ωB97M-V//ωB97X-D3(BJ) run on gaseous Rh(CH3CH2O)F5 (remark: spin-contaminated; a ground state's spin is unsure; a species has a lower, rearranged form) finished: lowest-energy spin multiplicity = 2
ωB97M-V//ωB97X-D3(BJ) run on gaseous CuO(hfac), hfac: hexafluoroacetylacetonate finished: lowest-energy spin multiplicity = 3
ωB97M-V//ωB97X-D3(BJ) run on gaseous Cr(C6H6)(CO)2, name: (benzene)dicarbonylchromium (remark: a ground state's spin is unsure) finished: multiplicity of the most stable spin state = 3
ωB97M-V//ωB97X-D3(BJ) run on gaseous Mn(OH)(hfac)⁻, anion of: (hexafluoroacetylacetonato)(hydroxo)manganese (remark: spin-contaminated) finished: multiplicity of the most stable spin state = 5
ωB97M-V//ωB97X-D3(BJ) run on gaseous Co(acac)(CO)⁺, cation of: (acetylacetonato)(carbonyl)cobalt finished: multiplicity of the most stable spin state = 4
ωB97M-V//ωB97X-D3(BJ) run on gaseous Mo(CH3O)CpCl2 finished: lowest-energy spin multiplicity = 3
ωB97M-V//ωB97X-D3(BJ) run on gaseous Co(NH2)(cod), name: amido(1,5-cyclooctadiene)cobalt finished: multiplicity of the most stable spin state = 3
ωB97M-V//ωB97X-D3(BJ) run on gaseous Ru(OH)BrF4 (remark: spin-contaminated) finished: lowest-energy spin multiplicity = 3